Computed values

* TcSmBaN4 [P2_1/m]: r²SCAN electron effective mass along b 0.93 m_e, electron m* at 5° relative to the c axis 1.6 m_e, m_e* (5° from a*) 5.5 m_e
* CoRa3O5 [I4/mcm]: r²SCAN+U effective mass of electrons in the (001) plane 2.7 m_e
* Sr4GaCN5 [P2_1/c]: r²SCAN m_e* (3° from a*) 0.51 m_e, electron m* at 3° relative to the c axis 0.61 m_e, electron effective mass along b 1.1 m_e
* IrSc3O6 [R-3]: r²SCAN effective mass of electrons in the (001) plane 3.4 m_e, c-axis electron effective mass 5.1 m_e
* ZnSrAsBr [R-3m]: r²SCAN+rVV10 effective mass of electrons in the (001) plane 0.10 m_e
* InZnCsAs2 [C2/m]: r²SCAN+rVV10 electron effective mass along b 0.16 m_e, electron effective mass along a direction 3° from [100] 0.43 m_e, effective electron mass at 3° to the ab-plane normal 3.5 m_e
* neodymium metaphosphate [C222_1]: r²SCAN c-axis electron effective mass 0.54 m_e, electron effective mass along a 0.61 m_e, electron effective mass along b 0.66 m_e
* C13SbN2H11Br2 [Cm]: r²SCAN+rVV10 electron effective mass along b 2.7 m_e, electron effective mass along a direction 13° from [100] 7.8 m_e, effective electron mass at 13° to the ab-plane normal 16 m_e
* C13H14F3NO3 [P2_1]: r²SCAN+rVV10 electron effective mass along b 7.6 m_e, electron m* at 13° relative to the c axis 29 m_e
* ErHoO2S [P3m1]: r²SCAN effective mass of electrons in the (001) plane 0.62 m_e, c-axis electron effective mass 0.82 m_e
* Ho2PmRb3Se6 [C2/m]: r²SCAN+rVV10 electron effective mass along b 0.46 m_e, electron effective mass along a 0.46 m_e, effective electron mass along c* 0.69 m_e
* C7H2Ag2O6 [C2/c]: r²SCAN+rVV10 electron effective mass along a direction 6° from [100] 4.4 m_e, effective electron mass at 6° to the ab-plane normal 12 m_e, electron effective mass along b 28 m_e
* BaAgScTe3 [P21/m]: r²SCAN+rVV10 electron effective mass along b 0.34 m_e, electron effective mass along a direction 4° from [100] 0.41 m_e, effective electron mass at 4° to the ab-plane normal 5.1 m_e
* CaAg2F4 [Cmmm]: r²SCAN c-axis electron effective mass 0.52 m_e, electron effective mass along b 0.52 m_e, electron effective mass along a 0.55 m_e
* BaNH [Cmcm]: r²SCAN electron effective mass along b 0.29 m_e, electron effective mass along a 0.48 m_e, c-axis electron effective mass 0.50 m_e
* Pa2O2Cl5 [Cmmm]: r²SCAN+rVV10 electron effective mass along b 8.2 m_e, electron effective mass along a 21 m_e